Simulation summary

According to r2SCAN meta-GGA, an O atom (bonded to 1 In and 3 Ga at 1.87 to 2.60 Å) in In-Ga-O in the amorphous phase (In:Ga at. ratio 1:5) (defect-free, quenched sample 6) (remark: such values missed their lab check; a learned potential made the glass) has a C_Q (e²qQ/h) of ¹⁷O of 5.32 MHz and a quadrupole asymmetry parameter η of 0.15.
At the PBE0-D3(BJ)//ωB97X-D3(BJ) level, the gas-phase silylation Rh(hfac)(CO)2 + SiH2Cl2 → Rh(SiHCl2)(CO)2 + Hhfac (Hhfac: hexafluoroacetylacetone (enol), hfac: hexafluoroacetylacetonate) (remark: not checked against measurements) shows a relative enthalpy ΔH of the singlet TS in step 2 of 2 at 298 K (separated reactants as zero) of 86.3 kJ mol⁻¹.
According to PBEsol on HSE06 geometries, a vacancy of O next to a vacancy of Si in ZrSiO4 in I41/amd (charge -1, spin 1/2, about C1 symmetry, nucleus: Zr with 8 O at 2.07 to 2.28 Å, 2.07 Å from the atom with the most spin) (remark: this charge is never the stable one; the isotropic part is numerically unsure by about 3 MHz; the isotropic part lacks core polarization) has an isotropic component of the ⁹¹Zr hyperfine tensor of 1.77 MHz.
At the HISS level, the H–Mg complex (H_i–Mg_Al) in alpha-Al2O3 (net spin 0 μB at charge 0 and 1 μB at charge -1, in a metastable form at charge 0) (remark: one charge is never the lowest (negative U); one vibration describes it poorly; from an extrapolated curve; such barriers missed their lab check, and real ones can be far lower) shows a classical e⁻ capture barrier (CCD curve crossing, q_initial = 0) of 0.52 eV and a Marcus activation energy for electron capture by the defect in charge state 0 of 0.29 eV.
According to HSE06 on r²SCAN geometries, an O atom (bonded to 1 In and 2 Zn; 2.85 Å from the defect) at an O vacancy (charge 0; the missing O was bonded to 4 Zn; nearest metals Zn at 1.6 Å, Zn at 1.8 Å, Zn at 1.9 Å, Zn at 2.6 Å and Ga at 3.5 Å) in amorphous phase of In-Ga-Zn-O with 1:3:6 cation stoichiometry (remark: such values missed their lab check; a learned potential made the glass) has a C_Q (e²qQ/h) of ¹⁷O of 5.12 MHz.
At the HSE06 on r²SCAN geometries level, a Ga atom (with a share of the trapped electrons; neighbours O at 1.87, 1.97 and 2.04 Å; nearest metal Ga at 2.54 Å; 3.99 Å from the defect) at an O vacancy holding one H (charge -1; as H on metal; the missing O was bonded to 2 In and 2 Ga; nearest metals Ga at 1.9 Å, In at 2.1 Å, In at 2.2 Å, Ga at 2.3 Å and Ga at 3.6 Å) in amorphous In-Ga oxide (In:Ga = 1:1) (remark: such values missed their lab check; a learned potential made the glass; metals trap two of the electrons, and in HSE06 such forms are almost never as stable as charge +1) shows a quadrupole interaction constant C_Q of the ⁷¹Ga nucleus of -31.0 MHz and a quadrupole asymmetry parameter η of 0.81.
According to r²SCAN+rVV10//rev-vdW-DF2, Ti(CH3)2Cp2 adsorbed on Si-terminated C54-TiSi2(111) precovered with 2.8 (Cp) per nm² (1.82 nm² cell) (remark: the same calculation in rev-vdW-DF2 missed its lab check on clean surfaces) has a binding energy to the surface (negative if bound) of -0.85 eV and an adsorption energy difference from the bare surface (positive if weaker) of -0.15 eV.
According to transition-state theory with Eckart tunneling on ωB97M-V//ωB97X-D3(BJ), the gas-phase addition MoO2(acac)2 + BCl3 → MoO(BCl2O)(acac)2Cl (acac: acetylacetonate) (remark: not checked against measurements; overstated, as the saddle lies below the reactants; may be far slower at low pressure) has a high-pressure-limit log₁₀(reaction efficiency per collision) at 100 °C of -5.8, a high-pressure-limit log₁₀(reaction efficiency per collision) at 200 °C of -6.0, a high-pressure-limit log₁₀(reaction efficiency per collision) at 300 °C of -6.1 and a high-pressure-limit log₁₀(reaction efficiency per collision) at 400 °C of -6.2.
According to r²SCAN+rVV10//rev-vdW-DF2, HCOOH(ads) → CHOH(ads) + O(ads) on Ru(0001) at a CH2CHCH2 precoverage of 2.9 nm⁻² (1.02 nm² cell) (remark: the same calculation in rev-vdW-DF2 missed its lab check on clean surfaces' barriers; any barrier to entering the layer is left out) has a saddle-point energy with respect to the gaseous reactant of -0.27 eV.
According to transition-state theory on r²SCAN+rVV10, the reaction GaCl2* → GaCl* + Cl* (decomposition of an adsorbed fragment; the group's Cl moves to a surface Al atom that is three or more bonds from its site, and its Ga atom bonds to a surface N atom that is two bonds from its site) at two bonded surface atoms (Al-H and N-GaCl2) on AlN(10-10), otherwise clean (1.23 nm² cell) (remark: this method missed its lab check on barriers; the surface rearranged as it relaxed) has a base-10 logarithm of the first-order rate constant in s⁻¹ from the initial state at 1100 °C of 11.9, a base-10 logarithm of the first-order rate constant in s⁻¹ from the initial state at 1350 °C of 12.0 and a base-10 logarithm of the first-order rate constant in s⁻¹ from the initial state at 1600 °C of 12.1.
At the r2SCAN meta-GGA level, the 13 non-hydroxyl O atoms (those within 4 Å of the defect) at interstitial H (charge +1; as a hydroxyl; nearest metals In at 2.4 Å, In at 2.6 Å, Ga at 2.8 Å, In at 2.8 Å and In at 3.0 Å) in amorphous In-Ga oxide (In:Ga = 3:1) (remark: not checked against measurements; a learned potential made the glass; includes a lasting rearrangement of the glass; without the cell's charged background, about 0.2 eV higher per unit of positive charge) shows a mean initial-state O 1s core-level shift (CLS) in binding energy vs. the same atoms without the defect of -0.03 eV.
According to r²SCAN+rVV10, the reaction O-H* + SiH3(NiPr2) → O-SiH3* + HNiPr2 (first ligand exchange) on hydroxylated monoclinic ZrO2(-111) with 2.3 terminal OH, 2.3 bridging OH and 2.3 H2O per nm² (1.33 nm² cell) (remark: not checked against measurements; other bonds change too) has an adsorption energy prior to reaction, negative for binding of -1.10 eV, a ΔE_rxn from the separated reactants to the separated products of -0.46 eV, a reaction energy ΔE, separated reactants → adsorbed products (before desorption) of -1.41 eV and a desorption energy of the gaseous product of 0.96 eV.
According to DFT (PBEsol), P on O's site in monoclinic HfO2 in P21/c (threefold O site, charge +1, P relaxed off the site, like an interstitial beside a vacancy) has a d(P–O) for the 2nd closest O neighboring P or its starting site of 2.56 angstrom, a longitudinal force constant between P and the 2nd nearest of the O atoms neighboring it or its starting site of 1.0 eV/Å², a d(P–O) for the 3rd closest O neighboring P or its starting site of 3.06 angstrom, a k_stretch(P–O) for the 3rd closest O to P among those adjacent to it or to its initial site of 1.4 eV/Å², a P–O distance (4th nearest O among the neighbors of P and of its original site) of 3.19 angstrom and a radial force constant for the 4th shortest P–O contact (counting O atoms neighbouring P or its unrelaxed site) of 0.7 eV/Å².
According to PBE0-D3(BJ)//ωB97X-D3(BJ), GeHF3 + HF → GeF4 + H2 (gas-phase protonolysis) (remark: the same calculation in ωB97M-V missed its lab check on activation energies) has a singlet TS enthalpy relative to isolated reactants (T = 298 K) of 146.3 kJ mol⁻¹.
According to HSE06 on r²SCAN geometries, an O atom (bonded to 3 In; 3.77 Å from the defect) at an O vacancy (charge +2; the missing O was bonded to 3 In and 1 Ga; nearest metals In at 2.2 Å, In at 2.3 Å, Ga at 2.4 Å, In at 2.5 Å and In at 3.3 Å) in amorphous In-Ga-Zn oxide (In:Ga:Zn = 2:1:1) (remark: such values missed their lab check; a learned potential made the glass; the sign means little, as η is near 1) has a C_Q (e²qQ/h) of ¹⁷O of 3.59 MHz.
According to LAK with a full core hole on r²SCAN geometries, an O atom (neighbours Ga at 1.87 Å (which has 4 O), Ga at 1.88 Å (4 O), Ga at 1.91 Å (4 O)) in amorphous Ga-Zn oxide (Ga:Zn = 1:2) (defect-free, quenched sample 3, 1 eV broadening, energy scale calibrated to ZnO's measured peak) (remark: not checked against measurements; a learned potential made the glass) has a cross section at the 1st of 2 maxima in the O K-edge NEXAFS spectrum of 1.41 Mb and an O K-edge XAS peak cross-section (peak 2 of 2) of 0.32 Mb.
According to r2SCAN meta-GGA, Th substituting for Ir at the Σ9 (221)[1-10] symmetric tilt grain boundary in fcc Ir (one Th atom per 0.45 nm² of boundary, pulled along its normal at 0 K with the lateral lattice held, 76-site bicrystal 5.4 Å across at its narrowest with boundaries 13 Å apart, strain counted from the clean bicrystal's length) has a d_Ir–Ir, most-stretched bond, at 0% strain of 2.84 angstrom and a radius of the largest cavity at a strain of 0%, from its centre to the nearest nucleus of 2.1 angstrom.
At the r2SCAN meta-GGA level, cleavage on the (01-12) plane of SiO2 in P3121 (α-quartz structure, cut between atomic planes 0.23 Å apart, with O outermost on one side and Si on the other) (remark: the indices depend on the axes' setting, which may be turned 180° about c from the usual one) shows an unrelaxed E_sep (opening δ = 0.15 Å) of 0.238 J/m2, an unrelaxed E_sep (opening δ = 0.3 Å) of 0.805 J/m2, an unrelaxed E_sep (opening δ = 0.45 Å) of 1.537 J/m2, an unrelaxed E_sep (opening δ = 0.6 Å) of 2.332 J/m2, an unrelaxed E_sep (opening δ = 0.8 Å) of 3.380 J/m2 and an unrelaxed E_sep (opening δ = 1.05 Å) of 4.559 J/m2.
At the RPBE on r²SCAN geometries level, Pt at an Zr site in a-Ru50Zr50 (mean over sites) (remark: not checked against measurements; a learned potential made the glass; only 1 site gave a value; sites were chosen for an easy hop of the host's atom) shows a binding energy to a neighboring Zr vacancy (positive = attractive) of 0.06 eV.
At the r²SCAN-D4//ωB97X-D3(BJ) level, gaseous MoH2(EtCp)(SiH3) shows an ES − ET of 18.2 kJ mol⁻¹.
According to r²SCAN+rVV10, one Ar atom in amorphous phase of Na2Si2O5 (at one cell's bottleneck, in a ring of 3 Na, 3 Si and 6 O atoms, centred 1.04 Å from the nearest atom of the undisturbed glass, closest contact Ar to Na 2.58 Å, at the transition state) (remark: a learned potential made the glass; bonds of the glass change) has a harmonic wavenumber ν̃ of the highest-frequency guest mode in a rigid glass matrix of 220 cm-1 and an ω_harm of the guest (2nd highest mode, fixed host) of 180 cm-1.
According to r²SCAN+rVV10 on r²SCAN geometries, the recoil ejection of O from the surface of initially bare TiN(100), then modified (N replaced by 2 O: 11.2 per nm²) (kick along the outward normal to the O atom, which has 2 O-Ti bonds to the surface and lies 0.08 Å below the highest atom, 0.71 nm² cell at 0 K) (remark: not checked against measurements) has an energy to remove a neutral O atom to infinity without relaxation of 9.27 eV.
According to binary-encounter-Bethe (BEB) theory on G0W0 levels//ωB97X-D3(BJ), gaseous Ni(C2H4)(CO)2 (name: dicarbonyl(ethylene)nickel) (remark: not checked against measurements) has a total ionization cross section at an incident electron energy of 10 eV of 0.432 Å², a total ionization cross section at an incident electron energy of 12 eV of 1.04 Å², a total ionization cross section at an incident electron energy of 15 eV of 2.08 Å², a total ionization cross section at an incident electron energy of 20 eV of 4.78 Å², a total ionization cross section at an incident electron energy of 30 eV of 9.43 Å² and a total ionization cross section at an incident electron energy of 50 eV of 13.8 Å².
At the LC-ωPBE-D3(BJ)/SMD//B3LYP-D4 level, water attack facilitated by HF(aq) on the SiN_x model cluster Si(NH2)2(OH)-NHSiH3 with rupture of the Si–N bond (3 further explicit waters, etchant at 1 mol/L, associative path) (remark: this method missed its lab check; probably overstates the barrier, as another protonated group would leave first; ωB97M-V's Si-N barriers are far below those from measured etch rates) shows a largest free energy barrier at 25 °C measured from the reactants or any preceding on- or off-pathway minimum of 70.7 kJ mol⁻¹ and a lg(k/s⁻¹) per bond from Eyring theory at 25 °C and c(etchant) = 1 mol/L of 0.4.